## SrAl6 [P4/mmm]
DFT-PBEsol results
remark: doubtful: the cell is unstable against strain in DFT
elastic constant C11: 101.8 GPa
elastic constant C12: 18.22 GPa
elastic constant C13: 32.21 GPa
elastic constant C33: 170.5 GPa
elastic constant C44: -93.62 GPa

## Ni₄SnS₄ [I4̄2m, No. 121]
PET-OMat-S (machine-learned potential) results
elastic constant C11: 116.6 GPa
elastic constant C12: 72.55 GPa
elastic constant C13: 79.12 GPa
elastic constant C33: 149.7 GPa
elastic constant C44: -92.84 GPa

## Sn₂NbTaY₂ [P4̄m2, No. 115]
DFT-PBEsol results
remark: doubtful: the cell is unstable against strain in DFT
elastic constant C11: 100.7 GPa
elastic constant C12: 130.0 GPa
elastic constant C13: 67.28 GPa
elastic constant C33: 181.2 GPa
elastic constant C44: 50.44 GPa

## Nb₂La₂PbO₉ [I4/mmm, No. 139]
MACE-MPA-0 (machine-learned potential) results
elastic constant C11: 284.1 GPa
elastic constant C12: 63.59 GPa
elastic constant C13: 74.02 GPa
elastic constant C33: 125.3 GPa
elastic constant C44: -157.3 GPa

## SnAgNi₂ [F4̄3m, No. 216]
PET-OMat-S (machine-learned potential) results
elastic constant C11: 115.7 GPa
elastic constant C12: 136.1 GPa
elastic constant C44: 48.74 GPa

## NiPt₂HfGe₂ [P4̄m2, No. 115]
MACE-MPA-0 (machine-learned potential) results
elastic constant C11: 128.9 GPa
elastic constant C12: 119.7 GPa
elastic constant C13: 88.69 GPa
elastic constant C33: 183.2 GPa
elastic constant C44: -39.58 GPa

## MnNi3Pd [I4mm]
MACE-MPA-0 (machine-learned potential) results
elastic constant C11: 145.7 GPa
elastic constant C12: 176.6 GPa
elastic constant C13: 145.0 GPa
elastic constant C33: 205.5 GPa
elastic constant C44: 105.7 GPa

## Mo3Pt2 [P63/mmc]
SevenNet-0 (machine-learned potential) results
remark: doubtful: the cell is unstable against strain in DFT
elastic constant C11: 194.7 GPa
elastic constant C12: 225.1 GPa
elastic constant C13: 184.1 GPa
elastic constant C33: 348.1 GPa
elastic constant C44: 72.22 GPa

## PdNiSn [P4/nmm]
MACE-MPA-0 (machine-learned potential) results
elastic constant C11: 137.0 GPa
elastic constant C12: 126.4 GPa
elastic constant C13: 116.3 GPa
elastic constant C33: 201.8 GPa
elastic constant C44: -15.44 GPa

## PbInPd₄Mn₂ [R3̄m, No. 166]
MACE-MPA-0 (machine-learned potential) results
elastic constant C11: 172.7 GPa
elastic constant C12: 95.78 GPa
elastic constant C13: 78.25 GPa
elastic constant C33: 179.6 GPa
elastic constant C44: 19.98 GPa

## AuScTe₂ [R3̄m, No. 166]
MACE-MPA-0 (machine-learned potential) results
remark: doubtful: the cell is unstable against strain in DFT
elastic constant C11: 75.78 GPa
elastic constant C12: 48.89 GPa
elastic constant C13: 50.69 GPa
elastic constant C33: 77.25 GPa
elastic constant C44: -42.61 GPa

## Li₅Ge [R32, No. 155]
DFT-PBEsol results
remark: doubtful: the cell is unstable against strain in DFT
elastic constant C11: 28.57 GPa
elastic constant C12: 41.75 GPa
elastic constant C13: 5.10 GPa
elastic constant C33: 73.13 GPa
elastic constant C44: 9.78 GPa